Computed values

formula  symmetry  case  theory  remark  result
Zr3P2S3  P-62m  -  PBEsol  -  DOS within ~0.2 eV of EF 0.206 states/eV per atom
BaSnO2S  P4/mmm  -  PBEsol  doubtful  DOS within ~0.2 eV of EF 0.097 states/eV per atom
MoNbN2  P-6m2  +1.6% uniaxial strain along [0001], other dimensions held  revPBE  -  DOS within ~0.2 eV of EF 0.510 states/eV per atom; Fermi velocity averaged over the Fermi surface 3.580 10⁵ m/s
YbNi2SiGe  I4mm  under +4.5% shear between [100] and [001]  PBE  doubtful  DOS within ~0.2 eV of EF 0.609 states/eV per atom
IrCoSi2  Pmn2_1  -  WC  -  DOS within ~0.2 eV of EF 0.396 states/eV per atom
W3GeSi5  Cm  +3% strain along [010], no Poisson relaxation  PBEsol  doubtful  DOS within ~0.2 eV of EF 0.106 states/eV per atom
AlNbRu6  P4/mmm  (001) in-plane biaxial strain of +2.4%  r²SCAN  -  DOS within ~0.2 eV of EF 1.319 states/eV per atom; strain-induced change in total energy 12.12 meV atom⁻¹; average in-plane stress (tensile positive) 5.115 GPa
Cu3Mg2CdP4  P-42m  -  PBEsol  -  DOS within ~0.2 eV of EF 0.485 states/eV per atom